With r²SCAN+rVV10, we obtain for the etch step (*O)2SiF2 + CF2(g) → (*O)SiF2-CF2-*O (CF2 inserting into the Si-O back bond; once the site has reacted with 1 HF) on α-cristobalite SiO2(101) with 4.9 single silanols per nm² (1.63 nm² cell) (remark: this method missed its lab check on barriers) an activation barrier (from the adsorbed state) of 0.58 eV, a transition-state energy (relative to the separated reactants) of 0.16 eV and a reverse barrier of 1.20 eV.

With PBEsol, we obtain for HfO2 in the tetragonal P42/nmc phase with 6.25% cerium substitution on the cation sublattice (cell and ions relaxed to zero stress, single Hf30Ce2O64 SQS cell) (remark: the same calculation in r2SCAN+rVV10 missed its lab check) an energy relative to the polar Pca21 phase of 60.2 meV per formula unit.

Calculations on Ti on Mg's site in MgO in Fm-3m (charge +2, no free-carrier scattering) with PBEsol (partly with r²SCAN force constants) + T-matrix and Boltzmann transport (remark: the same calculation in r2SCAN missed its lab check on dopants that give free carriers; the defect's scattering is probably a little low) yield a threshold defect concentration (lowering the lattice thermal conductivity at 300 K by 10%) of 4e+19 cm⁻³ and a threshold defect concentration (lowering the lattice thermal conductivity at 300 K by 50%) of 7.4e+20 cm⁻³.

With r2SCAN, we obtain for an O atom (bonded to 1 Ga and 2 Zn; 3.13 Å from the defect) at interstitial H (charge -1; as H on metal; nearest metals Zn at 1.7 Å, Zn at 1.8 Å, Zn at 2.4 Å, Zn at 2.6 Å and Zn at 2.6 Å) in amorphous multicomponent oxide with In, Ga and Zn cations in a mole ratio of 1:1:4 (remark: such values missed their lab check; a learned potential made the glass; usually not the lowest form at this charge) a quadrupole coupling C_Q of ¹⁷O of 4.75 MHz and a field-gradient asymmetry η of 0.31.

With HSE06 on r²SCAN+rVV10 geometries, we obtain for Pca2₁ ZrO2 with 6.25% Ce on the cation sites (biaxially strained (0%) (111) film, single Zr30Ce2O64 SQS, coherent polarization reversal through the tetragonal structure) (remark: not checked against measurements) a switching barrier of 32.5 meV per formula unit.

With PBEsol, we obtain for Hf0.5Zr0.5O2 (polar orthorhombic, No. 29) doped with Y and Ta on 3.12% and 3.12% of the cation sites respectively (stress-free, single Hf15Zr15YTaO64 special quasirandom structure, collective polarization reversal through the Pbcm intermediate with oxygen crossing the cation planes) (remark: the same calculation in r2SCAN+rVV10 missed its lab check; real films switch at far lower fields) an intrinsic coercive field from the path's steepest slope (forward) of 16.7 MV/cm and an intrinsic coercive field from the path's steepest slope (backward) of 17.1 MV/cm.

Calculations on the VOCl2 + Cl⁺ + 2e⁻ channel in the electron ionization of gas-phase VOCl3 with CCSD(T)//ωB97X-D3(BJ) (remark: not checked against measurements; some of this molecule's thresholds have a large triples correction) yield a thermochemical threshold energy at 0 K of 16.37 eV.

Calculations on a free-standing (112) film of 8 cation layers cut from tetragonal (P42/nmc) Hf0.5Zr0.5O2 (indexed on a 3.6 × 3.6 × 5.2 Å cell, Hf and Zr in alternate planes, with 4 H2O taken up on each face per 37 Å² cell) with r²SCAN+rVV10 (remark: not checked against measurements; it may have no barrier to the lower form; only metastable) yield a spacing between cation layers 1 and 2 (counted from the surface, mean of both faces) of 1.827 Å, a spacing between cation layers 2 and 3 (counted from the surface, mean of both faces) of 1.820 Å, a spacing between cation layers 3 and 4 (counted from the surface, mean of both faces) of 1.831 Å and a spacing between cation layers 4 and 5 (counted from the surface, mean of both faces) of 1.807 Å.

Calculations on orthorhombic GeNiTa in Pnma (r²SCAN meta-GGA geometry, axes labelled c, a, b from longest to shortest) with LAK + Boltzmann transport with a constant relaxation time (remark: the same calculation in r2SCAN missed its lab check on Hall coefficients for a constant mean free path; a component's sign depends on the scattering that is assumed) yield an ordinary weak-field Hall coefficient at 295 K (negative if electron-like) (field along a) of 2.79 ×10⁻¹⁰ m³/C, an ordinary weak-field Hall coefficient at 295 K (negative if electron-like) (field along b) of 2.11 ×10⁻¹⁰ m³/C, an ordinary weak-field Hall coefficient at 295 K (negative if electron-like) (field along c) of -0.116 ×10⁻¹⁰ m³/C and an ordinary weak-field Hall coefficient at 295 K (negative if electron-like) (averaged over directions) of 1.60 ×10⁻¹⁰ m³/C.

Calculations on the gas-phase ion-pair formation e⁻ + GaF3(NHMe2) → GaF3⁻ + HNMe2⁺ + e⁻ with r²SCAN-D4//ωB97X-D3(BJ) (remark: not checked against measurements) yield a thermochemical threshold energy at 0 K of 7.86 eV.

Calculations on the gas-phase reaction Co(MeCp)(CO)2 → Co(MeCp)(CO) + CO with ωB97M-V//PBE0-D3(BJ) (remark: this method missed its lab check; unsure, as CCSD(T) disagrees) yield a bond dissociation enthalpy at 298 K of 116.1 kJ/mol, a Gibbs energy of reaction at 298 K and 1 bar of 65 kJ/mol, a Gibbs energy of reaction at 500 K and 1 bar of 30 kJ/mol and a Gibbs energy of reaction at 700 K and 1 bar of -4 kJ/mol.

Calculations on the reaction Ni(acac)2* → Ni(acac)* + acac* on Al/Ni-terminated NiAl(110) precovered with 1.8 acac per nm² (1.64 nm² cell, acac: acetylacetonate) with optB88-vdW//rev-vdW-DF2 (remark: the same calculation in rev-vdW-DF2 missed its lab check on clean surfaces' barriers; DFT didn't follow the whole path; the clean surface's value is doubtful; it binds differently on the clean surface) yield an energy of the transition state less that on the clean surface, both relative to the gas of 0.22 eV.

Calculations on atomic P on the Si-terminated tetragonal MoSi2(112) surface (1.2 P atoms/nm², most stable site) with RPBE on rescaled rev-vdW-DF2 geometries (remark: the same calculation in rev-vdW-DF2 missed its lab check on pure metals) yield an adsorption energy (P taken from gaseous PH3 minus 3/2 H2, negative if exothermic) of -0.70 eV.

With r²SCAN + spin-orbit coupling, we obtain for hexagonal GeNi2Sr in P63/mmc (r2SCAN-relaxed structure) a mean Fermi velocity of 6.20 ×10⁵ m/s.

With rev-vdW-DF2, we obtain for SiH3Br* → SiH3* + Br* on the Si-terminated Mo5Si3(110) surface (remark: this method missed its lab check; the barrier may be too low, as DFT didn't follow the whole path; it probably has a faster way to split) an activation barrier from the adsorbed reactant of 0.53 eV and an energy of the transition state relative to the gas-phase reactant of -0.82 eV.

With RPBE, we obtain for Ni diffusion along the Σ9 (221)[1-10] symmetric tilt grain boundary in fcc Ag (remark: the same calculation in r2SCAN missed its lab check) a migration barrier of the Ni interstitial or interstitialcy (along [1-10]) of 0.46 eV and a migration barrier of the Ni interstitial or interstitialcy (along [11-4]) of 0.82 eV.

Calculations on one Ga atom on free-standing monolayer 1H-TaS2 with one S vacancy in the upper face with r²SCAN+rVV10 on rev-vdW-DF2 geometries (remark: this method missed its lab check; noisy, as this method makes the sheet falsely magnetic) yield an energy relative to the free atom (at the transition state for passing through) of 0.75 eV and an energy relative to an adatom on the pristine sheet (at the transition state for passing through) of 3.81 eV.

With optB88-vdW//rev-vdW-DF2, we obtain for CH3N(C)CH3* → CH3N(C)CH2* + H* on Rh(111) (remark: not checked against measurements) a reaction energy (each species adsorbed separately) of 0.47 eV.

With transition-state theory on rev-vdW-DF2//r²SCAN+rVV10, we obtain for the reaction [C2H5O]* + Hf(NMe2)4 → NMe2* + [C2H5O]Hf(NMe2)3 (Hf(NMe2)4 = tetrakis(dimethylamido)hafnium) at a full inhibitor layer of ethanol (bound by EtOH + OH* → C2H5O* + H2O; 4.1 per nm²), less one molecule per cell, on amorphous TiO2 surface bearing 4.1 OH groups per nm² (1.46 nm² supercell, gas pressure 10 Pa) (remark: not checked against measurements; a higher saddle may lie on the way; no saddle was found; one patch of a glass that a learned potential made; the products lie above the transition state; with estimated vibrations) a log10 of the reaction probability per collision (250 °C) of -0.9.

Calculations on the MoOI2 + O⁺ + 2e⁻ channel in the electron ionization of gas-phase MoO2I2 with ωB97M-V//ωB97X-D3(BJ) (remark: not checked against measurements) yield a thermochemical threshold energy at 0 K of 19.46 eV.

With transition-state theory on rev-vdW-DF2//r²SCAN+rVV10, we obtain for the reaction SnH2* → Sn* + H2(g) (elimination from an adsorbed fragment; the group's H leaves with one of its own H atoms) bridging neighbouring atoms of two dimers in one row (Ge and Ge) on otherwise clean silicon (001)-(2×1) surface whose top atomic layer is germanium (in-plane supercell area 2.36 nm²) (remark: not checked against measurements; the surface rearranged as it relaxed) a log10 of the rate constant of crossing the barrier in s⁻¹ (from the start of the path, 400 °C) of 7.3, a log10 of the rate constant of crossing the barrier in s⁻¹ (from the start of the path, 600 °C) of 8.6, a log10 of the rate constant of crossing the barrier in s⁻¹ (from the start of the path, 800 °C) of 9.5 and a log10 of the rate constant of crossing the barrier in s⁻¹ (from the start of the path, 1000 °C) of 10.0.

With CCSD(T)//PBE0-D3(BJ), we obtain for the gas-phase reaction BiH2(NEtMe) → BiH2(NHMe) + C2H4 (remark: not checked against measurements) a reaction enthalpy at 298 K of 78.1 kJ/mol.

Calculations on HF2⁻-induced splitting of Si(OH)3-OSi(OH)3 (SiO2 model cluster) at its Si–O bond under aqueous conditions (1 M etchant, 2 more waters treated explicitly, associative channel) with ωB97M-V/SMD//B3LYP-D4 (remark: this method missed its lab check) yield a Gibbs energy of the reactant complex relative to the separated reactants (25 °C) of -10.4 kJ/mol, a Gibbs energy of the first transition state relative to the separated reactants (Si-F forms, 25 °C) of 32.2 kJ/mol, a Gibbs energy of the intermediate relative to the separated reactants (adduct, 25 °C) of 15.5 kJ/mol, a Gibbs energy of the second transition state relative to the separated reactants (Si-O breaks and H transfer, 25 °C) of 27.2 kJ/mol and a Gibbs energy of the product complex relative to the separated reactants (25 °C) of -2.3 kJ/mol.

Calculations on the reaction Si-O + HCl → Si-Cl + H-O of one molecule with one Si-O bond in fluorosilicate glass (SiOF) with 7% F (modelled as Si36F8O68) (at one 1.59 Å bond picked as typical, with the attacked Si bonded to 1 F and 3 O, and the leaving O to 2 Si at an angle of 153° to the bond) with r²SCAN+rVV10 (remark: this method missed its lab check on reaction energies; the glass is a bond-switching model; the attacked bond doesn't fully break) yield a free energy of reaction (each gas at 1 bar, 25 °C) of 1.67 eV, a free energy of reaction (each gas at 1 bar, 400 °C) of 2.25 eV and a free energy of reaction (each gas at 1 bar, 900 °C) of 2.99 eV.